{"formula": "amorphous InGaZnO4 of low density (5.24 g/cm³)", "case": "O atom (bonded to 1 In and 3 Zn at 1.97 to 2.22 Å), defect-free, quenched sample 8", "xc": "DFT (r2SCAN)", "remark": "such values missed their lab check; a learned potential made the glass", "¹⁷O QCC (C_Q) [MHz]": -1.91, "EFG asymmetry parameter η": 0.10}